We ran DFT (PBEsol) on Na2CsF3 (Immm, #71) and found that its ε∞ (isotropic average) is 2.164 and its orientationally averaged refractive index in the long-wavelength limit is 1.471.